RbKGe$_2$Cl$_6$ in Pc | HSE06 | calculated electronic band gap: 3.47 eV